## Si(100)-(2×1) surface with every surface dimer terminated by one H per atom, etch step (*Si)Si(OH)3 + H2O(g) + NH3(g) → *SiH + NH3(g) + Si(OH)4(g) (H2O breaking the last Si-Si back bond, with NH3 as the proton's relay; once the site has reacted with 2 H2O), 1.18 nm² surface cell
r2SCAN+rVV10 results
new Si–H bond length in the product: 1.48 Å

## Si0.5Ge0.5(100)-(2×1), with one F on each dimer atom, etch step H(g) → H (on its neighbour Si), with the surface's Ge-Si parted (the first reaction of H• near the Ge-Si back bond of (*Si)2GeF2; once the site has reacted with 1 F2), at a site where one Si atom starts bonded to Si at 2.35, Ge at 2.39, Ge at 2.39, Ge at 2.40 Å, 1.22 nm² cell
r2SCAN+rVV10 results
remark: one random arrangement of the alloy
new Si–H bond length in the product: 1.52 Å

## α-cristobalite SiO2(101) with 4.9 single silanols per nm², etch step (*NH)2(*O)SiF + H(g) → (*NH)(*O)SiHF + *NH• (H• breaking the Si-N back bond, from the Si side; NH in place of two of the site's O neighbours), 1.63 nm² cell
r2SCAN+rVV10 results
remark: the product is barely a minimum
new Si–H bond length in the product: 1.47 Å